At the DFT (r2SCAN) level, URuGe [Pnma] (no spin) shows a density of 12.17 g/cm³, a cohesive energy of 5.64 eV/atom and a states at Fermi level of 1.499 per eV per atom. According to DFT (PBE), Ba₂CdBi₂ [Ibam, no. 72] has a density of 6.56 g/cm³, an energy above competing phases of 15 meV/atom and a cohesive energy of 2.69 eV/atom. According to DFT (r2SCAN), CuMoO₄-III has a density of 5.56 g/cm³ and a cohesive energy of 5.13 eV/atom. At the DFT (r2SCAN) level, Zr2AsPSe2 [P-4m2] shows a density of 6.43 g/cm³, an energy above competing phases of 79 meV/atom, a cohesive energy of 5.01 eV/atom and a states at Fermi level of 0.33 per eV per atom.